At the r²SCAN level, C4H4N6O7 [P-1] shows an Eg (r2SCAN, no SOC) of 2.75 eV.
According to r²SCAN, barium strontium fluoride (BaSrF4) [P4/mmm] has an Eg (r2SCAN, no SOC) of 7.14 eV.
At the r²SCAN level, GeNb2O6 [Cc] shows an Eg (r2SCAN, no SOC) of 2.08 eV.
At the r²SCAN level, cesium copper thorium selenide (CsCuThSe3) [Cmcm] shows an Eg (r2SCAN, no SOC) of 1.96 eV.